First-principles data

Crystal & Symmetry & Case & experimental value & Method & Remark & Result \\
\hline
PtNi$_3$Si$_4$ & No. 36 & uniaxially strained by +1.6% along [010] & - & WC & - & mean density of states in a window of roughly ±0.4 eV centred on E$_F$ 0.301 states/eV per atom; strain energy E$_s$ 1.894 meV per atom; tension-positive uniaxial stress 2.631 GPa \\
ordered PtSe$_{1.75}$Te$_{0.25}$ & No. 8 & -2.4% equibiaxial strain in (001) & - & r2SCAN+D3(BJ) & - & mean density of states in a window of roughly ±0.4 eV centred on E$_F$ 0.260 states/eV per atom; strain energy E$_s$ 8.255 meV per atom; direction-averaged in-plane stress σ$_{ip}$ (positive for tension) -2.590 GPa \\
ZrTi2TaSi8 & Pmm2 & - & - & DFT (LDA) & - & mean density of states in a window of roughly ±0.4 eV centred on E$_F$ 0.349 states/eV per atom \\
MnFe$_2$Pd$_4$Pt$_5$ & No. 25 & uniaxially strained by -1% along [010] & - & DFT (PBEsol) & - & mean density of states in a window of roughly ±0.4 eV centred on E$_F$ 0.936 states/eV per atom; spin polarization near the Fermi level -21.36 %; maximum spin magnetic moment on a single atom 3.715 Bohr magnetons; strain energy E$_s$ 0.796 meV per atom; tension-positive uniaxial stress -1.646 GPa \\
B$_3$AlN$_3$As & No. 156 & - & - & DFT (PBEsol) & - & mean density of states in a window of roughly ±0.4 eV centred on E$_F$ 0.099 states/eV per atom \\
MnS2 & Fd-3m & - & MnS2 (Pa-3): ordered moment = 5 μB (for Mn, 4.2 K) & SCAN & - & mean density of states in a window of roughly ±0.4 eV centred on E$_F$ 0.167 states/eV per atom; spin polarization near the Fermi level -9.09 %; maximum spin magnetic moment on a single atom 2.942 Bohr magnetons \\
Y$_5$Ni$_2$Bi & No. 140 & -2.4% equibiaxial strain in (001) & - & DFT (PBEsol) & doubtful: the average over energy may be far from the value at the Fermi level itself, and can even change the other way & mean density of states in a window of roughly ±0.4 eV centred on E$_F$ 1.025 states/eV per atom \\
Mn5CdS & P4/mmm & on the lattice of Mn5CdSe & - & DFT (PBEsol) & - & mean density of states in a window of roughly ±0.4 eV centred on E$_F$ 0.824 states/eV per atom; maximum spin magnetic moment on a single atom 3.399 Bohr magnetons \\
Mo6SnS8 & R-3 & +0.8% biaxial strain in the (10-10) plane & - & DFT (PBE) & doubtful & mean density of states in a window of roughly ±0.4 eV centred on E$_F$ 0.469 states/eV per atom \\
thiospinel CoNi$_2$S$_4$ & - & - & - & DFT (r2SCAN) & - & mean density of states in a window of roughly ±0.4 eV centred on E$_F$ 0.479 states/eV per atom \\
RuCo3NiSi10 & Cm & - & - & r2SCAN+rVV10 & - & mean density of states in a window of roughly ±0.4 eV centred on E$_F$ 0.325 states/eV per atom \\
NbMoReWS8 & Pmm2 & +2% biaxial strain in the (010) plane & - & GFN1-xTB (tight binding) & doubtful: it relaxed to a cell whose proportions differ from the given one's by over 8% & mean density of states in a window of roughly ±0.4 eV centred on E$_F$ 0.491 states/eV per atom; direction-averaged in-plane stress σ$_{ip}$ (positive for tension) 2.745 GPa \\